Crystal & Symmetry & System & Method & Remark & Result \\
\hline
B2 FeSi & - & +2% (110) biaxial strain, out-of-plane dimension fixed & TPSS & doubtful: the average over energy may be far from the value at the Fermi level itself, and can even change the other way & density of states N(E) averaged over approximately EF ± 0.2 eV 0.334 states/eV per atom \\
AgYGe₂S₄ & No. 10 & - & PET-OMat-S (machine-learned potential) & - & cell volume per atom 21.0 Å^3/atom \\
ordered AlAs₀.₅P₀.₅ & No. 21 & - & revTPSS & - & cell volume per atom 21.7 Å^3/atom \\
BaCoO2 & Cmcm & - & HSE06 & - & highest spin magnetic moment among all atomic sites 0.944 μB \\
Rh₃Zr₂Si & No. 166 & - & PBEsol & - & c33 357.3 GPa; c44 57.30 GPa; direction-averaged Drude plasma frequency 4.601 eV; free-carrier plasma energy in the ab plane 3.605 eV; c-axis unscreened plasma energy 6.124 eV; mean ρ0 × λ over crystal directions 11.42 10⁻¹⁶ Ω m² \\
AgKAsCl₆ & No. 5 & - & TM & - & E_form -0.90 eV/atom \\
Zr3Pt2NiGa3 & P-62m & - & PBEsol & - & E_form -0.91 eV/atom \\
Cu₃AsS₄ & No. 215 & - & r²SCAN & without LO-TO splitting & highest optical phonon frequency at Γ 325 1/cm \\
Al₃GaN₃P & No. 38 & - & PBEsol & without LO-TO splitting & highest optical phonon frequency at Γ 595 1/cm \\
InCuCaBa & No. 160 & - & r²SCAN & - & cell volume per atom 35.7 Å^3/atom \\
CuC₂N₃ & No. 63 & - & GW (G0W0 from r2SCAN) & - & calculated bandgap 3.40 eV \\
CaAlSnGe2 & Cm & - & TM & - & density of states N(E) averaged over approximately EF ± 0.4 eV 0.234 states/eV per atom \\
K2AuBr4 & P4/mmm & - & HSE06 & doubtful: a missing or small moment may come from starting with too little spin, or none & density of states N(E) averaged over approximately EF ± 0.4 eV 0.295 states/eV per atom \\
In₂BNP₂ & No. 8 & under uniaxial strain of -2.25% in the [001] direction & r²SCAN & - & lowest ω_opt(Γ) (< 0 if imaginary) 79.49 1/cm \\
InCdCo₄Ge₄ & No. 12 & - & LDA & - & cell volume per atom 14.5 Å^3/atom \\
ScLi₂O₂F & No. 164 & - & PET-OMAD-S (machine-learned potential) & - & cell volume per atom 9.6 Å^3/atom \\